Calculated properties

Calculations on an added F atom (bonded to 1 Si at 1.60 Å; 0.7 Å into the amorphous SiO2 from the Si/SiO2 interface at the channel's upper face) at a Si dangling bond (backed by two Si and one O) with added F (charge 0; 0.1 Å into the amorphous SiO2 from the Si/SiO2 interface at the channel's upper face) in a stack of HfO2-on-SiO2 bilayer on Si(001), structural model 2 with DFT-HSE06 (remark: one small model of the interface) yield a ground-state IAO charge of F of -0.54 e.

With HSE06 at r2SCAN's lattice, we obtain for a pair made of a Si atom occupying an Al lattice site and a Ga atom occupying an Al lattice site in θ-Al2O3 (q = +1, point group C1) an average Si–O bond length over 4 bonds to the defect Si of 1.644 Å.

With DFT-r2SCAN, we obtain for TiSi (Pnma) (FeB type, b < c < a) a Bader atomic charge on Ti, site with 7 Si neighbours of 1.22 e and a Bader charge of Si on the site with 2 Si and 7 Ti neighbors of -1.22 e.

With r2SCAN+rVV10, we obtain for single Nb atom on suspended single-layer 1H-MoSe2 with one V_Se in the top face (remark: not checked against measurements; from below, a trap on the path costs more to leave; the highest hop lies on one face, not in the crossing; assumes that the spin changes freely) an E_a for penetration of the sheet from above, from the landing site of 3.68 eV and a crossing barrier from the lower face to the upper face, with the landed adatom as initial state of 0.56 eV.

With DD-r2SCAN, we obtain for Li on Zn's site next to interstitial F in InGaZnO4 (P2/m) (with its cations ordered, net spin 2 μB at charge 0 and 1 μB at charge -1) (remark: the same atoms are lower as another defect; the carrier changes its orbital on the way; from an extrapolated curve; such barriers missed their lab check, and real ones can be far lower) a classical barrier for electron capture at charge state 0 (configuration-coordinate diagram) of 0.10 eV, an electron capture barrier from Marcus theory (initial charge state 0) of 0.22 eV, an E_b,p (classical, CC diagram, q = -1 before capture) of 0.02 eV and an activation barrier for capture of a hole at charge -1, Marcus model of 0.00 eV.

Calculations on the reaction O-H* + O-ZnCl* → (O)2Zn* + HCl (later ligand exchange; following O-H* + ZnCl2 → O-ZnCl* + HCl; the grafted Zn is bonded to one O and one OH of the surface) on amorphous SiO2 with 4.1 OH per nm² (1.45 nm² cell) with r2SCAN+rVV10 (remark: this method missed its lab check on barriers; a lower path may exist; may be largely strain; one patch of a glass that a learned potential made; the saddle may be that of another motion) yield an activation barrier of 1.56 eV, an E_a,rev (from adsorbed products) of 0.20 eV and an overall kinetic barrier for reaction and desorption (largest cumulative climb between any state and a later one) of 1.97 eV.

With rev-vdW-DF2//r2SCAN+rVV10, we obtain for the etch step Cl2(g) → Cl (held as an anion, near the surface but with no covalent bond to it) + Cl (on its neighbour Si and a further Ge), with the surface's Si-Ge parted (the first reaction of Cl2 near the Si-Si back bond of (*Ge)(*Si)SiCl2; once the site has reacted with 1 Cl2) on Si0.5Ge0.5(100)-(2×1), with one Cl on each dimer atom (1.22 nm² cell) (remark: r2SCAN+rVV10 missed its lab check on barriers; a higher saddle may lie on the way; another bond may react more easily; includes the strain of a crowded layer; one random arrangement of the alloy) a ΔE‡ relative to the adsorbed state of 0.61 eV, a transition-state energy vs. reactants at infinite separation of 0.42 eV, an energy barrier for the back reaction of 0.21 eV and an E_a,overall (largest rise from any state to a later one) of 0.61 eV.

Calculations on an extra Ir atom in amorphous sp²-bonded BN (charge +2, Fermi level at mid-gap, mean over cells' lowest sites) with DFT-r2SCAN (remark: not checked against measurements; the glass is a bond-switching model; the glass settled further in some cells; an electronic state is unsure) yield a solution energy with respect to elemental bulk Ir of 4.18 eV and an insertion energy relative to an isolated Ir atom of -2.92 eV.

With DFT-r2SCAN, we obtain for polar o-Hf0.5Zr0.5O2 co-doped on the cation sublattice with Ba (3.12%) and W (3.12%) (cell and ions relaxed to zero stress, single Hf15Zr15BaWO64 SQS cell) (remark: not checked against measurements) a theoretical band gap (counting any defect levels) of 2.8 eV.

With BEEF-vdW on rev-vdW-DF2 geometries, we obtain for an ordered monolayer of the phosphonic acid C2H7O3P (R-PO(OH)2 → RPO3H* + ½ H2, R = ethyl) on bare Al(111) (4.84 molecules per nm², 1 per cell) (remark: not checked against measurements) a work function of the surface without the monolayer of 4.32 eV.

With PBEsol on r2SCAN+rVV10 geometries, we obtain for an unsupported (211) nanosheet comprising 5 cationic layers of antipolar Pbca-ZrO2 (Miller indices referred to a 10.1 × 5.3 × 5.1 Å cell, NH substituted for O, 4 per 91 Å² surface cell on each side) (remark: not checked against measurements) a surface energy per unit area (mean of both faces, relative to the crystal and free NH3 and H2O at 0 K) of 1.9 J/m², an E_rel w.r.t. bulk monoclinic P21/c, NH3(g) and H2O(g) at 0 K of 577.2 meV per cation, a bulk energy of the parent phase with respect to monoclinic P21/c bulk of 41.0 meV per cation and a surface functionalization energy per O replaced by NH (from the bare film, reactant NH3, byproduct H2O, negative if downhill) of 0.986 eV.

Calculations on the etch step (*Si)3CH + HCl(g) → (*Si)3CCl + H2(g) (HCl replacing H) on H/4H-SiC(000-1) at a coverage of one H on every surface C site (supercell cross-section 0.98 nm²) with r2SCAN+rVV10 (remark: on the hexagonally stacked one of this polytype's two terraces; charges from the smooth valence density) yield a transition-state Bader charge q of the reacting carbon atom of -1.92 e and a transition-state Bader charge q of the reacting chlorine atom of -0.64 e.

Calculations on gaseous MeSH (name: methanethiol) with binary-encounter-Bethe (BEB) theory on G0W0 levels//ωB97X-D3(BJ) (remark: not checked against measurements) yield a total cross section for ionization by electron impact at 70 eV of 7.53 Å², a total cross section for ionization by electron impact at 100 eV of 7.13 Å², a total cross section for ionization by electron impact at 200 eV of 5.42 Å², a total cross section for ionization by electron impact at 500 eV of 3.07 Å² and a total cross section for ionization by electron impact at 1000 eV of 1.83 Å².

Calculations on the gas-phase formation of W(PH2)Br4 and HBr from WBr5 and PH3 by protonolysis with transition-state theory with Eckart tunneling on ωB97M-V//ωB97X-D3(BJ) (remark: this method missed its lab check on rates; strong spin-orbit coupling is left out) yield a log10 k at 100 °C (high-pressure limit, k in cm³ molecule⁻¹ s⁻¹) of -23.7, a log10 k at 200 °C (high-pressure limit, k in cm³ molecule⁻¹ s⁻¹) of -21.7, a log10 k at 300 °C (high-pressure limit, k in cm³ molecule⁻¹ s⁻¹) of -20.3 and a log10 k at 400 °C (high-pressure limit, k in cm³ molecule⁻¹ s⁻¹) of -19.4.

With DFT-r2SCAN, we obtain for an In atom (bonded to 4 O; to 5 O without the defect; 2.46 Å from the defect) at an O vacancy with one H 3.3 Å away (charge -1; as H on metal; the missing O was bonded to 3 In and 1 Zn; the metals nearest to the vacant site are In at 1.7 Å, In at 2.1 Å, In at 2.5 Å, In at 2.7 Å and Zn at 3.7 Å) in amorphous multicomponent oxide with In, Ga and Zn cations in a mole ratio of 3:1:2 (remark: not checked against measurements; a learned potential made the glass; it may ionize in a larger cell; metals trap two of the electrons, and in HSE06 such forms are almost never as stable as charge +1; without the cell's charged background, about 0.2 eV higher per unit of positive charge; with the core hole its sign may differ) an In 1s XPS binding energy shift (initial-state approximation) referenced to the mean of all In sites in the defect-free film of -0.05 eV and a change in the atom's initial-state In 1s binding energy on introducing the defect of 0.05 eV.

Calculations on Pd on Ti's site in TiAlN2 (I41/amd) (an ordered alloy) with DFT-r2SCAN (remark: not checked against measurements) yield a dissolution energy of Pd with elemental bulk Pd and Ti as reference states of 6.14 eV.

With r2SCAN+rVV10, we obtain for the reaction O(g) → O(surface) on O-covered Ir(111) at a coverage of 23.6 O atoms/nm², starting from the clean surface (0.76 nm^2 surface supercell) (remark: this method missed its lab check; a rebuilt layer, which a real surface needn't reach; r2SCAN+rVV10's magnetism here may be an artefact) a mean differential reaction energy over the range from zero to this coverage of -4.00 eV.

Calculations on Mg_Ga + H near the interface of amorphous HfO2 on amorphous InGaZnO4 (3.1 Å deep in a-InGaZnO4, measured from interface 1) with TASK (remark: one site in one model; shallow levels aren't counted; its depth differs with its charge) yield a most stable defect charge state with the Fermi energy at the amorphous InGaZnO4 valence-band edge of 2 e and a thermodynamically stable charge state for E_F at the a-InGaZnO4 CBM of 0.00 e.

With DFT-r2SCAN, we obtain for a pair made of a N atom occupying an O lattice site and an In atom occupying a Sn lattice site in rutile SnO2 (charge +3, C1 symmetry, further mode above the host's phonon bands: the 2nd highest of 2, largest on an O with 1 In, 2 Sn and 1 O as neighbours) a harmonic vibrational frequency of 798 1/cm.

Calculations on a near-interface oxygen interstitial in a-HfO2/ML-MoS2 (5.5 Å from interface 1 in a-HfO2, coordinated by 1 Hf and 1 O in the +1 charge state and by 3 Hf in the -2 charge state) with r2SCAN+rVV10 (remark: one site in one model; shallow levels aren't counted; includes a wider rearrangement of the stack; the defect moves or rebonds away from this site; its depth differs with its charge) yield a q_stable at E_F = E_V(monolayer MoS2) of 0.00 e and a lowest-energy charge state when the Fermi level is at the conduction band edge of the MoS2 monolayer of -2 e.

With LAK with a full core hole on r2SCAN geometries, we obtain for an O atom (neighbours Zn at 1.91 Å (which has 4 O), Zn at 1.91 Å (4 O), In at 2.07 Å (6 O)) in amorphous multicomponent oxide with In, Ga and Zn cations in a mole ratio of 2:1:2 (defect-free, melt-quenched sample 7, broadened by 1 eV, energy scale aligned to the experimental peak of ZnO) (remark: such values missed their lab check; a learned potential made the glass) an O K-edge onset energy (σ = 0.25 Mb) of 531.35 eV, an O K-edge absorption centroid position in the 528–548 eV window of 538.21 eV, an energy of the 1st of 2 peaks in the oxygen K-edge X-ray absorption spectrum of 534.3 eV and an E_peak (O K-edge XAS, 2nd of 2 peaks) of 546.4 eV.

Calculations on Ru at the Σ11 (113)[1-10] STGB in bcc Mo (solute on the Mo site 1.5 Å away from the interface plane, boundary area of 0.99 nm² per solute atom) with DFT-r2SCAN (remark: this method missed its lab check) yield an energy of the segregated solute minus that of the solute on a substitutional site in bulk Mo of -0.81 eV.

Calculations on a Ga atom (bonded to 4 O; 2.63 Å from the defect) at an O vacancy holding two H (charge +2; as one H on metal and a hydroxyl; the missing O was bonded to 1 Ga and 3 Zn; nearest metals Ga at 1.7 Å, Zn at 2.1 Å, Zn at 2.3 Å, Zn at 2.9 Å and Ga at 3.4 Å) in amorphous Ga-Zn oxide (Ga:Zn = 1:2) with DFT-r2SCAN (remark: not checked against measurements; a learned potential made the glass; without the cell's charged background, about 0.2 eV higher per unit of positive charge; with the core hole its sign may differ) yield a Ga 1s XPS binding energy shift (initial-state approximation) referenced to the mean of all Ga sites in the defect-free film of 0.26 eV and a change in the atom's initial-state Ga 1s binding energy on introducing the defect of 0.27 eV.

Calculations on V_Ga near the interface of SiO2 on polar GaN surfaces (0.6 Å into GaN from interface 1, Ga-face GaN (0001) / SiO2, mixed 3 N, 1 O coordination) with DFT-r2SCAN (remark: one site in one model; includes a wider rearrangement of the stack; the carrier is trapped on other atoms nearby; not converged with the cell's size; the same calculation in HSE06 missed its lab check) yield an effective electron correlation energy, U_eff, of the defect in charge state +2 of -0.58 eV.